With rev-vdW-DF2, we obtain for CH2C adsorbed on Al-terminated Ni2Al3(10-11) (remark: this method missed its lab check) a ΔE_form (ref. CH4(g) and H2(g)) of 1.67 eV.

With rev-vdW-DF2, we obtain for atomic H adsorbed on Al/Ni-terminated NiAl(110) precovered with 1.2 iPr-amd per nm² (1.64 nm² cell, iPr-amd: N,N'-diisopropylacetamidinate) (remark: this method missed its lab check on clean surfaces) an energy of formation from H2(g) of -0.37 eV.

Calculations on C* on Ir(211) with 9.1 pre-adsorbed CO* per nm² (1.09 nm² of surface per periodic cell) with r²SCAN+rVV10//rev-vdW-DF2 (remark: the same calculation in rev-vdW-DF2 missed its lab check on clean surfaces) yield a ΔE_form (ref. CH4(g) and H2(g)) of 1.77 eV and a weakening of adsorption relative to the clean surface (positive if weaker) of 0.49 eV.

Calculations on cyclo[C(CH3)CH2CH2CH2CH2]* on D0₂₃-ZrAl3(110), Al termination with rev-vdW-DF2 (remark: this method missed its lab check) yield a ΔE_form (ref. CH4(g) and H2(g)) of 4.02 eV.

With rev-vdW-DF2, we obtain for Ru(Me-amd)(CO)2 adsorbed on Ru(10-15) precovered with 17.7 Si per nm² (1.69 nm² cell, Me-amd: N,N'-dimethylacetamidinate) (remark: this method missed its lab check on clean surfaces; the surface itself rearranges; the layer rearranges into a lower form than its reference; the layer is metastable) a reaction energy of formation from solid ruthenium and the gases CH4, NH3, H2O and H2 of 5.42 eV and a weakening of adsorption relative to the clean surface (positive if weaker) of 1.41 eV.

With r²SCAN+rVV10, we obtain for the O_S defect near the amorphous HfO2/1L MoS2 interface (2.1 Å into the monolayer MoS2 from interface 1, at a site bonded to 3 Mo, Fermi level at the VBM of monolayer MoS2, against O2 molecules and orthorhombic S8) (remark: one site in one model; not checked against measurements) a defect formation energy in charge state 0 of -1.20 eV.

With r²SCAN+rVV10//rev-vdW-DF2, we obtain for atomic nitrogen bound to Mo(110) in the presence of 2.3 preadsorbed Cp ligands per nm² (1.75 nm² of surface per periodic cell) (remark: the same calculation in rev-vdW-DF2 missed its lab check on clean surfaces) a ΔE_form (ref. NH3(g) and H2(g)) of -1.12 eV.

Calculations on N on O's site near the interface of amorphous SiO2 on amorphous InGaZnO4 (3.0 Å into the amorphous InGaZnO4 from interface 1, at a site bonded to 1 Ga + 1 In + 2 Zn, Fermi level at the VBM of amorphous InGaZnO4, against N2 molecules and O2 molecules) with HSE (remark: one site in one model; not converged with the cell's size; not checked against measurements) yield a defect formation energy in charge state 0 of 4.88 eV.

With optB88-vdW//rev-vdW-DF2, we obtain for atomic O adsorbed on Rh(211) precovered with 7.5 C per nm² (1.07 nm² cell) (remark: the same calculation in rev-vdW-DF2 missed its lab check on clean surfaces; the surface itself rearranges; the search may have missed a lower arrangement of the layer; may include a further rebuilding of the surface) a ΔE_form (ref. H2O(g) and H2(g)) of 0.38 eV and a weakening of adsorption relative to the clean surface (positive if weaker) of 0.35 eV.

With HSE06 (relaxed in HSE06), we obtain for F_O in amorphous Ga-Zn oxide (Ga:Zn = 1:1) (O position with first-shell Ga at 1.92, 1.96 Å and Zn at 2.00, 2.21 Å in the undefected host, EF at the CB minimum, (1/2)F2 and (1/2)O2 as energy references) (remark: a learned potential made the glass; not checked against measurements; one site in one model) a formation energy in charge state -1 of 0.37 eV.

With r²SCAN, we obtain for an O vacancy near the Al2O3/As-terminated In0.5Ga0.5As(001) interface (3.0 Å into the amorphous Al2O3 from interface 2, the lower As-terminated (001) face of In0.5Ga0.5As against Al2O3, at a site bonded to 3 Al, Fermi level at the VBM of In0.5Ga0.5As, against O2 molecules) (remark: one site in one model; includes a wider rearrangement of the stack; not checked against measurements) a defect formation energy in charge state 0 of 6.86 eV.

Calculations on SiHI2 adsorbed on Ni/Si-terminated NiSi(111) precovered with 6.9 Cl per nm² (1.16 nm² cell) with optB88-vdW//rev-vdW-DF2 (remark: the same calculation in rev-vdW-DF2 missed its lab check on clean surfaces) yield a formation energy E_f with respect to gaseous HI, SiH4 and H2 of -1.56 eV.

Calculations on CHCCHCHCO adsorbed on the Pt (111) facet with r²SCAN+rVV10//rev-vdW-DF2 (remark: the same calculation in rev-vdW-DF2 missed its lab check) yield a formation energy E_f with respect to gaseous CH4, H2O and H2 of 5.97 eV.

With optB88-vdW//rev-vdW-DF2, we obtain for adsorbed NiCl on the Ni-terminated δ-phase Ni2Si(100) slab (lattice parameters b < a < c) with a preadsorbed N(CH3)2 coverage of 3.8 nm⁻² (1.05 nm² of surface per periodic cell) (remark: the same calculation in rev-vdW-DF2 missed its lab check on clean surfaces; the layer rearranges into a higher form than its reference, and a lower one may exist) a formation energy referenced to solid Ni and gas-phase HCl and H2 of -1.27 eV and a weakening of adsorption relative to the clean surface (positive if weaker) of 0.06 eV.

With r²SCAN+rVV10//rev-vdW-DF2, we obtain for OH adsorbed on (112)-oriented, Si-terminated tetragonal WSi2 after prior adsorption of 12.9 O atoms/nm² (1.24 nm² of surface per periodic cell) (remark: the same calculation in rev-vdW-DF2 missed its lab check on clean surfaces; the surface itself rearranges; the layer rearranges into a higher form than its reference, and a lower one may exist; may include a further rebuilding of the surface) a ΔE_form (ref. H2O(g) and H2(g)) of -1.98 eV and a weakening of adsorption relative to the clean surface (positive if weaker) of -0.44 eV.

With HISS, we obtain for a Ge vacancy near the interface of HfO2 on Ge(001) (7.5 Å into the Ge from interface 1, the upper (001) face of Ge against HfO2, at a site bonded to 4 Ge, Fermi level at the VBM of Ge, against Ge) (remark: one site in one model; not checked against measurements) a defect formation energy in charge state -3 of 5.41 eV.

With HISS, we obtain for an N vacancy near the interface of SiO2 on the polar faces of Al0.25Ga0.75N (3.9 Å into the Al0.25Ga0.75N from interface 1, the metal face, (0001), of Al0.25Ga0.75N against SiO2, at a site bonded to 2 Al + 2 Ga, Fermi level at the VBM of Al0.25Ga0.75N, against N2 molecules) (remark: one site in one model; includes a wider rearrangement of the stack; not checked against measurements) a defect formation energy in charge state +2 of 0.55 eV, a defect formation energy in charge state +1 of 1.52 eV and a defect formation energy in charge state 0 of 5.30 eV.